{"formula": "otherwise clean Si(001)-2×1, strained by −3.0% in its plane", "case": "reaction SiH2Cl* → SiHCl* + H* (decomposition of an adsorbed fragment; the group's H moves to a surface Si atom that is two bonds from its site, and its Si atom bonds to a surface Si atom that is two bonds from its site) at the two atoms of one dimer (Si-SiH2Cl and Si-Cl), 2.22 nm² cell", "xc": "r²SCAN+rVV10", "remark": "the saddle may be that of another motion", "zero-point correction to the activation barrier [eV]": -0.04}